DFT results

* BaSr<sub>3</sub>Sn<sub>4</sub>O<sub>12</sub> (space group Im-3m): PBEsol atomic volume 14 Å³/atom